Mo in #229, ledge along [001] on the (110)-oriented surface, unreconstructed, one layer high, from the vicinal (210) surface with terraces 6.6 Å wide
functional: r2SCAN+rVV10 on rescaled PBEsol geometries
remark: such dipoles came out smaller than the few measured ones
step dipole moment per period (positive if it lowers the work function): 0.292 D

Al in #225, A-type step on the (111) surface, unreconstructed, one layer high, from the vicinal (335) surface with terraces 9.0 Å wide
functional: RPBE on rescaled PBEsol geometries
remark: such dipoles came out smaller than the few measured ones
step dipole moment per period (positive if it lowers the work function): -0.071 D

Ag in #225, type-B ledge (close-packed, with a triangular microfacet as its riser) on the (111)-oriented surface, unreconstructed, one layer high, from the vicinal (775) surface with terraces 15.7 Å wide
functional: DFT-PBEsol
remark: such dipoles came out smaller than the few measured ones
step dipole moment per period (positive if it lowers the work function): 0.118 D

Ir in #225, type-B ledge (close-packed, with a triangular microfacet as its riser) on the (111)-oriented surface, unreconstructed, one layer high, from the vicinal (221) surface with terraces 7.8 Å wide
functional: r2SCAN+rVV10 on rescaled PBEsol geometries
remark: such dipoles came out smaller than the few measured ones
step dipole moment per period (positive if it lowers the work function): 0.211 D

NiSi2, A-type step on the (111) surface, fluorite structure, unreconstructed, terrace ending in a whole Si-Ni-Si layer, one layer high, from the vicinal (113) surface with terraces 5.5 Å wide, third lowest-energy edge termination in PBEsol at midway chemical potentials, whose least coordinated atom is Ni with 4 neighbours, with 1 fewer Si atom per period than the crystal and its terraces would have
functional: RPBE on rescaled PBEsol geometries
remark: such dipoles came out smaller than the few measured ones
step dipole moment per period (positive if it lowers the work function): 0.144 D

CoSi2, A-type step on the (111) surface, fluorite structure, unreconstructed, terrace ending in a whole Si-Co-Si layer, one layer high, from the vicinal (223) surface with terraces 15.2 Å wide, second lowest-energy edge termination in PBEsol at midway chemical potentials, whose least coordinated atom is Si with 5 neighbours, stoichiometric
functional: LDA on rescaled PBEsol geometries
remark: such dipoles came out smaller than the few measured ones
step dipole moment per period (positive if it lowers the work function): 0.240 D

NiAl in Pm-3m, step along [011] on the Al-ended (100) surface, unreconstructed, one layer high, from the vicinal (2 -1 1) surface with terraces 4.0 Å wide, third lowest-energy edge termination in PBEsol at midway chemical potentials, whose least coordinated atom is Al with 4 neighbours, with 1 more Al atom per period than the crystal and its terraces would have
functional: r2SCAN+rVV10 on rescaled PBEsol geometries
remark: such dipoles came out smaller than the few measured ones
step dipole moment per period (positive if it lowers the work function): -0.250 D

AlRu in #221, step running parallel to [010] on Al-terminated (100) terraces, unreconstructed, one layer high, from the vicinal (401) surface with terraces 11.9 Å wide, lowest-energy edge termination in PBEsol at midway chemical potentials, whose least coordinated atom is Al with 6 neighbours, with 0.5 more Al atoms per period than the crystal and its terraces would have
functional: LDA on rescaled PBEsol geometries
remark: such dipoles came out smaller than the few measured ones
step dipole moment per period (positive if it lowers the work function): -0.446 D

MoSi2, step along [1-11] on the (110) surface, C11b structure, unreconstructed, one layer high, from the vicinal (3 2 -1) surface with terraces 9.8 Å wide, lowest-energy edge termination in PBEsol at midway chemical potentials, whose least coordinated atom is Si with 5 neighbours, stoichiometric
functional: r2SCAN+rVV10 on rescaled PBEsol geometries
remark: such dipoles came out smaller than the few measured ones
step dipole moment per period (positive if it lowers the work function): -0.223 D

Cu in #225, ledge along [011] on the (100)-oriented surface, unreconstructed, one layer high, from the vicinal (3 -1 1) surface with terraces 3.8 Å wide
functional: DFT-PBEsol
remark: rough, as it depends on the slab's thickness; such dipoles came out smaller than the few measured ones
step dipole moment per period (positive if it lowers the work function): 0.033 D

Ru in P63/mmc, step along [-12-10] on the (10-10) surface, unreconstructed, terrace ending in a close pair of planes, one layer high, from the vicinal (40-41) surface with terraces 16.9 Å wide, second lowest-energy edge termination in PBEsol, whose least coordinated atom is Ru with 6 neighbours
functional: RPBE on rescaled PBEsol geometries
remark: such dipoles came out smaller than the few measured ones
step dipole moment per period (positive if it lowers the work function): 0.290 D

Rh in #225, A-type step on the (111) surface, unreconstructed, one layer high, from the vicinal (335) surface with terraces 8.5 Å wide
functional: DFT-PBEsol
remark: such dipoles came out smaller than the few measured ones
step dipole moment per period (positive if it lowers the work function): 0.147 D

Ta in #229, ledge along [1-11] on the (110)-oriented surface, unreconstructed, one layer high, from the vicinal (4 3 -1) surface with terraces 9.4 Å wide
functional: r2SCAN+rVV10 on rescaled PBEsol geometries
remark: run without spin, though a magnetic state lies lower; such dipoles came out smaller than the few measured ones
step dipole moment per period (positive if it lowers the work function): 0.402 D

TiN in Fm-3m, step along [011] on the (100) surface, unreconstructed, one layer high, from the vicinal (9 -1 1) surface with terraces 13.4 Å wide, lowest-energy edge termination in PBEsol at midway chemical potentials, whose least coordinated atom is N with 3 neighbours, with 0.5 more N atoms per period than the crystal and its terraces would have
functional: DFT-PBEsol
remark: such dipoles came out smaller than the few measured ones
step dipole moment per period (positive if it lowers the work function): -0.608 D

Al3Sc, B step (close-packed, with a triangular microfacet) on the (111) surface, L12 structure, unreconstructed, one layer high, from the vicinal (221) surface with terraces 8.3 Å wide, second lowest-energy edge termination in PBEsol at midway chemical potentials, whose least coordinated atom is Al with 7 neighbours, with 0.33 fewer Sc atoms per period than the crystal and its terraces would have
functional: r2SCAN+rVV10 on rescaled PBEsol geometries
remark: such dipoles came out smaller than the few measured ones
step dipole moment per period (positive if it lowers the work function): 0.297 D

WSi2, ledge along [1-11] on the (110)-oriented surface, C11b structure, unreconstructed, one layer high, from the vicinal (3 2 -1) surface with terraces 9.8 Å wide, third lowest-energy edge termination in PBEsol at midway chemical potentials, whose least coordinated atom is W with 5 neighbours, with 1 fewer Si atom per period than the crystal and its terraces would have
functional: LDA on rescaled PBEsol geometries
remark: such dipoles came out smaller than the few measured ones
step dipole moment per period (positive if it lowers the work function): 0.300 D